{"compound": "reaction Mo(CH2CHCH2)4(g) + NH3(g) → Mo(s) + 11/3 CH3CHCH2(g) + HCN(g)", "method": "RPBE//rev-vdW-DF2", "remark": "this method missed its lab check, putting depositions too far uphill", "E_elec(products) − E_elec(reactants) [eV]": -1.17, "reaction free energy at 200 °C with each gas at 1 bar [eV]": -4.06, "reaction free energy at 300 °C with each gas at 1 bar [eV]": -4.61, "reaction free energy at 400 °C with each gas at 1 bar [eV]": -5.16}
{"compound": "reaction RuCl2(CO)3(g) + H2O(g) → Ru(s) + 3 CO(g) + 1/2 O2(g) + 2 HCl(g)", "method": "rev-vdW-DF2", "remark": "this method missed its lab check, putting depositions too far uphill", "E_elec(products) − E_elec(reactants) [eV]": 4.65, "reaction free energy at 200 °C with each gas at 1 bar [eV]": 2.06, "reaction free energy at 300 °C with each gas at 1 bar [eV]": 1.59, "reaction free energy at 400 °C with each gas at 1 bar [eV]": 1.13}
{"compound": "reaction Rh(C2H4)2Cp(g) + 18 HCOOH(g) → Rh(s) + 27 CO(g) + 31/2 H2(g) + 9 H2O(g)", "method": "r²SCAN+rVV10//rev-vdW-DF2", "remark": "this method missed its lab check, putting depositions too far uphill", "E_elec(products) − E_elec(reactants) [eV]": 30.83, "reaction free energy at 200 °C with each gas at 1 bar [eV]": 4.37, "reaction free energy at 300 °C with each gas at 1 bar [eV]": -0.18, "reaction free energy at 400 °C with each gas at 1 bar [eV]": -4.75}